Simulation summary

| formula | symmetry | system | method | volume [Å³ per atom] |
|---|---|---|---|---|
| Bi₂Ca₂SSr₂ | I4/mmm, no. 139 | -4.5% uniaxial strain along [001] | PET-MAD-S 1.6 (machine-learned potential) | 33 |